Relaxed structures from a DFT study of Bi on Ge's site next to interstitial H in Ge (Fd-3m); at the measured lattice

They can include metastable forms, forms that only their symmetry keeps from distorting, and reference structures, such as a clean host or a free molecule. Many lattices were held, and may come from another functional. Learned potentials proposed many of the starting structures, and made any amorphous part.

A supercell with the defect (1 Bi, 215 Ge and 1 H atoms), relaxed in r2SCAN:
217
Lattice="-16.9712 0.0001 0 -0.0001 16.9732 0 0 0 -16.9735" pbc="T T T"
Ge -13.35 3.491 -16.352
Ge -16.31 6.451 -16.352
Ge -16.251 0.699 -16.283
Ge -10.588 0.691 -16.27
Ge -4.956 0.699 -16.269
Ge -7.776 3.534 -16.269
Ge -2.129 3.549 -16.283
Ge -10.591 6.368 -16.27
Ge -4.949 6.365 -16.266
Ge -13.432 9.21 -16.27
Ge -7.775 9.197 -16.267
Ge -2.138 9.213 -16.27
Ge -16.267 12.026 -16.268
Ge -10.604 12.026 -16.267
Ge -4.957 12.026 -16.267
Ge -7.775 14.845 -16.267
Ge -2.13 14.845 -16.269
Ge -13.436 14.852 -16.266
Ge -0.783 2.046 -14.915
Ge -11.993 2.108 -14.866
Ge -6.364 2.119 -14.855
Ge -9.183 4.952 -14.853
Ge -11.987 7.814 -14.87
Ge -6.362 7.782 -14.854
Ge -0.721 7.808 -14.866
Ge -14.849 10.618 -14.853
Ge -9.185 10.617 -14.854
Ge -3.547 10.619 -14.851
Ge -12.019 13.439 -14.854
Ge -6.378 13.424 -14.852
Ge -0.71 13.438 -14.855
Ge -3.581 16.221 -14.859
Ge -9.182 16.255 -14.851
Ge -3.542 4.947 -14.849
Ge -14.853 16.26 -14.849
Bi -15.024 4.776 -14.677
Ge -2.179 0.65 -13.458
Ge -13.419 0.699 -13.451
Ge -2.129 6.381 -13.451
Ge -7.777 0.703 -13.436
Ge -10.602 3.538 -13.439
Ge -4.958 3.53 -13.431
Ge -7.776 6.367 -13.435
Ge -13.35 6.45 -13.392
Ge -16.262 9.198 -13.439
Ge -10.592 9.209 -13.436
Ge -4.957 9.197 -13.435
Ge -13.434 12.026 -13.435
Ge -7.783 12.018 -13.433
Ge -2.125 12.024 -13.436
Ge -16.271 14.844 -13.431
Ge -10.603 14.845 -13.435
Ge -4.977 14.824 -13.433
Ge -16.77 3.03 -12.931
Ge -9.189 2.123 -12.024
Ge -3.54 2.12 -12.021
H -0.717 2.113 -12.014
Ge -11.993 4.965 -12.009
Ge -6.364 4.954 -12.02
Ge -14.835 7.808 -12.009
Ge -9.186 7.786 -12.022
Ge -3.54 7.786 -12.023
Ge -12.015 10.615 -12.022
Ge -6.366 10.611 -12.02
Ge -0.706 10.611 -12.024
Ge -14.847 13.438 -12.02
Ge -9.19 13.436 -12.02
Ge -3.54 13.435 -12.02
Ge -12.014 16.261 -12.023
Ge -6.367 16.262 -12.02
Ge -0.709 16.262 -12.021
Ge -14.786 2.046 -11.946
Ge -0.783 5.014 -11.947
Ge -16.243 0.65 -10.551
Ge -10.606 0.707 -10.608
Ge -4.955 0.706 -10.607
Ge -13.419 3.55 -10.6
Ge -7.777 3.535 -10.605
Ge -2.179 3.557 -10.551
Ge -16.251 6.382 -10.6
Ge -10.588 6.369 -10.592
Ge -4.956 6.368 -10.6
Ge -13.432 9.213 -10.592
Ge -7.779 9.198 -10.604
Ge -2.122 9.195 -10.608
Ge -16.266 12.024 -10.605
Ge -10.603 12.022 -10.604
Ge -4.952 12.02 -10.604
Ge -13.433 14.845 -10.6
Ge -7.781 14.85 -10.604
Ge -2.123 14.846 -10.607
Ge -12.014 2.121 -9.189
Ge -6.367 2.119 -9.19
Ge -0.709 2.12 -9.19
Ge -14.853 4.947 -9.188
Ge -9.182 4.949 -9.183
Ge -12.018 7.783 -9.192
Ge -6.368 7.785 -9.193
Ge -0.708 7.787 -9.189
Ge -14.851 10.619 -9.183
Ge -9.191 10.61 -9.192
Ge -3.537 10.607 -9.193
Ge -12.016 13.434 -9.193
Ge -6.363 13.439 -9.193
Ge -0.71 13.434 -9.19
Ge -9.194 16.265 -9.193
Ge -3.534 16.269 -9.196
Ge -3.581 4.957 -9.149
Ge -14.843 16.221 -9.149
Ge -13.433 0.699 -7.773
Ge -7.781 0.703 -7.778
Ge -2.123 0.706 -7.774
Ge -16.271 3.53 -7.771
Ge -10.603 3.533 -7.773
Ge -4.977 3.532 -7.752
Ge -13.436 6.365 -7.78
Ge -7.775 6.366 -7.773
Ge -2.13 6.368 -7.773
Ge -16.267 9.198 -7.773
Ge -10.606 9.195 -7.776
Ge -4.952 9.193 -7.777
Ge -13.435 12.026 -7.773
Ge -7.779 12.023 -7.778
Ge -2.126 12.02 -7.778
Ge -16.268 14.824 -7.752
Ge -10.608 14.849 -7.777
Ge -4.949 14.853 -7.781
Ge -14.847 2.119 -6.365
Ge -9.189 2.119 -6.363
Ge -3.54 2.119 -6.362
Ge -12.019 4.952 -6.367
Ge -6.378 4.95 -6.352
Ge -0.71 4.954 -6.365
Ge -14.848 7.782 -6.367
Ge -9.19 7.783 -6.366
Ge -3.536 7.785 -6.362
Ge -12.018 10.611 -6.366
Ge -6.364 10.61 -6.366
Ge -0.71 10.612 -6.363
Ge -14.85 13.424 -6.352
Ge -9.191 13.438 -6.366
Ge -3.537 13.438 -6.366
Ge -12.016 16.266 -6.362
Ge -6.363 16.265 -6.366
Ge -0.71 16.262 -6.362
Ge -16.265 0.704 -4.952
Ge -10.603 0.703 -4.95
Ge -13.433 3.534 -4.954
Ge -2.125 3.535 -4.952
Ge -16.267 6.367 -4.954
Ge -10.604 6.365 -4.954
Ge -4.957 6.366 -4.954
Ge -13.436 9.197 -4.954
Ge -7.779 9.195 -4.951
Ge -10.607 12.023 -4.951
Ge -4.952 12.023 -4.951
Ge -13.435 14.845 -4.954
Ge -7.778 14.85 -4.951
Ge -4.952 0.703 -4.948
Ge -7.783 3.531 -4.946
Ge -2.126 9.198 -4.95
Ge -16.269 12.018 -4.946
Ge -2.126 14.85 -4.948
Ge -12.015 2.121 -3.543
Ge -6.366 2.119 -3.539
Ge -0.706 2.122 -3.539
Ge -3.547 4.949 -3.547
Ge -14.849 4.952 -3.546
Ge -9.184 4.953 -3.544
Ge -12.015 7.786 -3.545
Ge -6.363 7.782 -3.539
Ge -0.708 7.785 -3.543
Ge -14.848 10.617 -3.544
Ge -9.19 10.611 -3.539
Ge -3.538 10.61 -3.538
Ge -12.018 13.439 -3.539
Ge -6.363 13.438 -3.538
Ge -0.71 13.436 -3.539
Ge -14.851 16.255 -3.547
Ge -9.191 16.264 -3.538
Ge -3.537 16.265 -3.535
Ge -13.432 0.691 -2.141
Ge -7.779 0.703 -2.126
Ge -2.122 0.707 -2.123
Ge -16.262 3.538 -2.127
Ge -10.592 3.535 -2.137
Ge -4.957 3.533 -2.125
Ge -13.432 6.368 -2.138
Ge -7.776 6.365 -2.125
Ge -2.138 6.369 -2.141
Ge -16.266 9.209 -2.137
Ge -10.605 9.196 -2.123
Ge -4.953 9.195 -2.123
Ge -13.436 12.026 -2.125
Ge -7.779 12.023 -2.123
Ge -2.126 12.022 -2.126
Ge -16.267 14.845 -2.125
Ge -10.606 14.848 -2.123
Ge -4.952 14.849 -2.121
Ge -14.835 2.108 -0.736
Ge -9.186 2.121 -0.713
Ge -3.54 2.121 -0.714
Ge -11.987 4.969 -0.742
Ge -6.362 4.952 -0.709
Ge -0.721 4.965 -0.736
Ge -14.832 7.814 -0.742
Ge -9.184 7.786 -0.714
Ge -3.538 7.783 -0.711
Ge -12.015 10.618 -0.714
Ge -6.363 10.611 -0.71
Ge -0.708 10.615 -0.713
Ge -14.848 13.439 -0.709
Ge -9.19 13.439 -0.71
Ge -3.536 13.434 -0.713
Ge -12.018 16.264 -0.711
Ge -6.368 16.266 -0.713
Ge -0.708 16.261 -0.714
